Si vacancy near the pseudomorphic Si/Si₀.₇₅Ge₀.₂₅(001) interface, d = 2.0 Å into Si from interface 1, 4 bonded Si neighbours by HSE06 (remark: one site in one model; one charge is only metastable; a nearby site is lower; a lower state of another sort isn't counted; this method missed its lab check) => Franck–Condon (vertical) charge transition level, +2 → +1, above the Si₀.₇₅Ge₀.₂₅ valence band edge -0.04 eV, relaxation energy after the vertical transition from charge +2 to +1 0.16 eV, ΔQ between the relaxed geometries of charge states +2 and +1 4.8 amu^½ Å
interstitial Ge near the interface of HfO2/SiO2 on Si0.75Ge0.25(001) strained to Si, 2.3 Å into the amorphous SiO2 from interface 4, the lower (001) face of Si0.75Ge0.25 against SiO2, bonded to 3 O at charge +2, bonded to 1 H + 1 O + 1 Si at charge 0 by HSE06 (remark: one site in one model; one charge is only metastable; this method missed its lab check; includes rebonding) => Franck–Condon (vertical) charge transition level, +2 → +1, above the Si₀.₇₅Ge₀.₂₅ valence band edge 0.99 eV, relaxation energy after the vertical transition from charge +2 to +1 1.08 eV, ΔQ between the relaxed geometries of charge states +2 and +1 9.5 amu^½ Å